Calculated properties

hexagonal AgCu5 intermetallic (P-62m, no. 189) | BLYP | min. optical phonon freq. at Γ (imag. as negative): 89.99 cm^-1
NiAg6 (R-3m) | PET-OMat-S (machine-learned potential) | min. optical phonon freq. at Γ (imag. as negative): 59.95 cm^-1